First-principles data

We ran r2SCAN meta-GGA on monoclinic K$_2$TlGaSe$_6$ (No. 8) and found that its lowest optical phonon at the zone centre (negative if imaginary) is 21.11 cm⁻¹.
We ran SevenNet-0 (machine-learned potential) on trigonal SrAg$_2$S$_2$ (No. 164) (remark: without LO-TO splitting) and found that its top optical phonon is 242 cm-1.
When trigonal In$_2$GaP$_3$ (No. 156) is calculated with r2SCAN meta-GGA, the volume is 24 Å³/atom.
We ran DFT (PBEsol) on trigonal CaBiAsO$_6$ (No. 149) (remark: without LO-TO splitting) and found that its top optical phonon is 639 cm-1.
When 1T-HfSe$_2$ is calculated with r2SCAN+D3(BJ) (remark: without LO-TO splitting), the top optical phonon is 222 cm-1.
When trigonal YZn$_2$Ge$_2$ (No. 164) is calculated with r2SCAN meta-GGA, the energy of formation is -0.4 eV/atom.
When CsYS2O8 (P-3m1) (on the lattice of CsScS2O8) is calculated with r2SCAN+D3(BJ)-ATM (remark: without LO-TO splitting), the top optical phonon is 1313 cm-1.
When monoclinic NbV$_2$Zn$_3$ (No. 12) is calculated with WC, the density of states within about 0.2 eV of the Fermi level is 0.721 states/eV per atom.
We ran vdW-DF2 on orthorhombic GeSiO$_4$ (No. 65) (-0.8% equibiaxial strain in (010)) and found that its volume is 9 Å³/atom.
When orthorhombic MgZr$_3$N (No. 47) is calculated with OFR2, the density of states within about 0.2 eV of the Fermi level is 0.563 states/eV per atom.
When stannite-type Cu$_2$CdSiTe$_4$ (+2% equibiaxial strain in (110)) is calculated with r2SCAN meta-GGA, the lowest optical phonon at the zone centre (negative if imaginary) is 45.89 cm⁻¹.
We ran DFT (PBEsol) on orthorhombic HfWTi$_2$Si$_4$ (No. 25) and found that its elastic Debye temperature is 411.5 K.